Crystal, Symmetry, System, Method, Result
La3Au4, R-3, -, SevenNet-0 (machine-learned potential), cell volume per atom 26 Å^3/atom
Ga4NPAs2, C2, -, HSE06@PBE, computed band gap Eg 1.2 eV
Pb3Ge2Si, P3m1, at 1 GPa, LDA, cell volume per atom 28 Å^3/atom
γ-CuTi-type ZrAg, -, -, PET-OMat-S (machine-learned potential), bulk modulus B 99 GPa